According to harmonic transition-state theory on RPBE//rev-vdW-DF2, BHOH* → BH* + OH* on Mo(111) has a log10 of the forward rate constant in s⁻¹ (200 °C) of 7.8, a log10 of the forward rate constant in s⁻¹ (300 °C) of 8.8, a log10 of the forward rate constant in s⁻¹ (400 °C) of 9.5 and a log10 of the backward rate constant in s⁻¹ (300 °C, per site at unit coverages) of 5.8.
At the harmonic transition-state theory on r²SCAN+rVV10//rev-vdW-DF2 level, the reaction RuO(PhEt)* → RuO* + PhEt* on Ru(10-11) (PhEt: ethylbenzene) (remark: the same calculation in rev-vdW-DF2 missed its lab check on barriers) shows a log10 of the forward rate constant in s⁻¹ (200 °C) of 9.2, a log10 of the forward rate constant in s⁻¹ (300 °C) of 9.9, a log10 of the forward rate constant in s⁻¹ (400 °C) of 10.3 and a log10 of the backward rate constant in s⁻¹ (300 °C, per site at unit coverages) of 7.3.
According to harmonic transition-state theory on RPBE//rev-vdW-DF2, the reaction (MeCp)* → cyclo[C(CH2)CHCHCHCH]* + H* on Rh(211) has a log10 of the forward rate constant in s⁻¹ (200 °C) of 7.2, a log10 of the forward rate constant in s⁻¹ (300 °C) of 8.1, a log10 of the forward rate constant in s⁻¹ (400 °C) of 8.8 and a log10 of the backward rate constant in s⁻¹ (300 °C, per site at unit coverages) of 7.2.